Simulation summary

Crystal & Space group & Theory & Remark & Net moment [μB per atom] \\
\hline
CuTaO3 & R-3c & DFT (r2SCAN) & - & 0.0 \\
YV6Sn6 & P6/mmm & DFT-PBEsol & - & 0.0 \\
Li2CrO3 & C2/c & r²SCAN+U & - & 0.0 \\
MnZnGe & P4/nmm & DFT (r2SCAN) & the magnetic order is undecided & 0.0 \\